Computed values

[r2SCAN+rVV10] thallium magnesium chloride (TlMgCl3) (space group Pm-3m, cubic): crystallographic density D_x = 4.61 g/cm^3, ΔE vs. competing phases = 13 meV per atom, E_coh = 3.46 eV/atom
[DFT (r2SCAN)] Na4CuTeO6 (space group C2/m): crystallographic density D_x = 4.42 g/cm^3, E_coh = 3.85 eV/atom
[r2SCAN+rVV10] GdBe2 (space group Fd-3m, cubic): crystallographic density D_x = 6.39 g/cm^3, ΔE vs. competing phases = 228 meV per atom, E_coh = 3.93 eV/atom, density of states at the Fermi energy = 0.36 per eV per atom
[r2SCAN+D4] LiBiS2 (space group R-3m, rhombohedral): crystallographic density D_x = 5.48 g/cm^3, ΔE vs. competing phases = -6 meV per atom
[r2SCAN+U] Rb2MnOF4 (space group P4/mmm, tetragonal): crystallographic density D_x = 3.74 g/cm^3, ΔE vs. competing phases = 22 meV per atom
[DFT (r2SCAN)] U2O3(PO4)2 (space group I4/mmm, tetragonal): crystallographic density D_x = 4.27 g/cm^3, ΔE vs. competing phases = -69 meV per atom, E_coh = 6.10 eV/atom
[DFT (r2SCAN)] cesium tetrafluoroarsenate(III) (CsAsF4) (space group P21, monoclinic): crystallographic density D_x = 3.89 g/cm^3
[DFT-PBE] SrNiSi3 (space group I4mm, tetragonal): crystallographic density D_x = 4.43 g/cm^3, ΔE vs. competing phases = -33 meV per atom, E_coh = 4.46 eV/atom, density of states at the Fermi energy = 0.33 per eV per atom
[r2SCAN+rVV10] Be2As2O7 (space group P-31m): crystallographic density D_x = 3.81 g/cm^3, ΔE vs. competing phases = 206 meV per atom, E_coh = 4.81 eV/atom
[r2SCAN+rVV10] BaFeCu5As2 (space group Pmm2, orthorhombic): crystallographic density D_x = 7.17 g/cm^3, ΔE vs. competing phases = 50 meV per atom, E_coh = 4.09 eV/atom, density of states at the Fermi energy = 0.21 per eV per atom
[r2SCAN+rVV10] CoNiSn (space group P63/mmc): crystallographic density D_x = 9.63 g/cm^3, E_coh = 4.35 eV/atom, density of states at the Fermi energy = 0.64 per eV per atom
[r2SCAN+rVV10] PCl4 (space group Cm, monoclinic): crystallographic density D_x = 2.07 g/cm^3, ΔE vs. competing phases = 41 meV per atom, E_coh = 2.56 eV/atom
[DFT (r2SCAN)] Ho4Ni2InGe4 (space group C2/m): crystallographic density D_x = 9.21 g/cm^3, ΔE vs. competing phases = -24 meV per atom, density of states at the Fermi energy = 0.29 per eV per atom
[DFT (r2SCAN)] K2TaO3F (space group I4mm, tetragonal): crystallographic density D_x = 5.07 g/cm^3, E_coh = 5.65 eV/atom
[DFT (r2SCAN)] CsBiHf2O6 (space group Pmn21, orthorhombic): crystallographic density D_x = 8.69 g/cm^3, E_coh = 6.05 eV/atom
[DFT-PBE] Ca2Hf5O12 (space group P-1): crystallographic density D_x = 7.93 g/cm^3, ΔE vs. competing phases = 25 meV per atom
[DFT (r2SCAN)] ZrHg3GeTe (space group P4/nmm): crystallographic density D_x = 9.72 g/cm^3, E_coh = 2.65 eV/atom, density of states at the Fermi energy = 0.19 per eV per atom
[DFT (r2SCAN)] La2MnAs2S (space group Cmcm): crystallographic density D_x = 5.54 g/cm^3, E_coh = 4.85 eV/atom, density of states at the Fermi energy = 0.02 per eV per atom
[DFT-PBEsol] CsGaO2 (space group I-42d): crystallographic density D_x = 5.59 g/cm^3
[DFT (r2SCAN)] chromium dinitride (CrN2) (space group Fd-3m, cubic): crystallographic density D_x = 2.16 g/cm^3, E_coh = 4.18 eV/atom, density of states at the Fermi energy = 0.137 per eV per atom
[DFT (r2SCAN)] Zn3SnO2N2 (space group Pm): crystallographic density D_x = 6.11 g/cm^3, ΔE vs. competing phases = 49 meV per atom, E_coh = 3.68 eV/atom
[r2SCAN+U] SrMnTc2O6 (space group Pmc21, orthorhombic): crystallographic density D_x = 6.21 g/cm^3, ΔE vs. competing phases = 54 meV per atom
[r2SCAN+rVV10] β-strontium bromide: crystallographic density D_x = 4.14 g/cm^3, ΔE vs. competing phases = 19 meV per atom, E_coh = 4.04 eV/atom [experiment: SrBr2 (P4/n): density = 4216 kg/m³ (297 K), cohesive energy = 271.8 kcal/mol, or 3.929 eV per atom (298 K)]
[DFT (r2SCAN)] LiPrNiSn (space group F-43m): crystallographic density D_x = 7.16 g/cm^3, ΔE vs. competing phases = 45 meV per atom